ordered Ge$_{0.5}$Si$_{0.5}$O$_{2}$ (space group P-42$_{1}$m, tetragonal), +1.6% biaxial strain in the (100) plane by DFT-PBEsol -> lowest Γ-point phonon frequency excluding acoustic modes (imaginary reported as negative) 197.0 cm⁻¹, direction-averaged optical dielectric constant 3.978, long-wavelength index of refraction (isotropic average) 1.994
cubic sodium niobium oxide by DFT-r2SCAN -> lowest Γ-point phonon frequency excluding acoustic modes (imaginary reported as negative) -185.5 cm⁻¹
Ge7Si2C (space group R3m) by PET-OMat-S (machine-learned potential) -> lowest Γ-point phonon frequency excluding acoustic modes (imaginary reported as negative) 48.57 cm⁻¹
NbCu2Co (space group P4/mmm) by DFT (LDA) -> lowest Γ-point phonon frequency excluding acoustic modes (imaginary reported as negative) 110.9 cm⁻¹
KHg2PSe4 (space group I222) by DFT-PBEsol -> lowest Γ-point phonon frequency excluding acoustic modes (imaginary reported as negative) -31.01 cm⁻¹
Nb$_{6}$NiCu (space group Pm-3, cubic) by DFT-PBEsol -> lowest Γ-point phonon frequency excluding acoustic modes (imaginary reported as negative) 104.4 cm⁻¹
Zn3CdIr4Rh4Al4 (space group P-43m) by SevenNet-0 (machine-learned potential) -> lowest Γ-point phonon frequency excluding acoustic modes (imaginary reported as negative) 77.16 cm⁻¹
Sc$_{2}$ZrCo$_{3}$ (space group P4/mmm, tetragonal) by DFT (LDA) (remark: doubtful) -> lowest Γ-point phonon frequency excluding acoustic modes (imaginary reported as negative) 90.06 cm⁻¹